First-principles data

GaAs (gallium monoarsenide), As-on-Ga antisite adjacent to the H interstitial, charge +1, atom: As with 1 H at 1.53 Å, 3 Ga at 2.45 to 2.46 Å and 1 As at 3.05 Å, 1.5 Å from the defect; PBEsol ΔSCF on r2SCAN geometries (remark: such values missed their lab check; one k-point can split like atoms by about 0.3 eV); As 3d core-electron binding energy shift (ΔCEBE) relative to the pristine lattice 0.28 eV